Simulation summary

PW91 run on CaF2-type cobalt disilicide, (001) plane strained biaxially by +2.4%, remaining dimensions unchanged (remark: doubtful) finished: mean in-plane stress, positive in tension = 8.064 GPa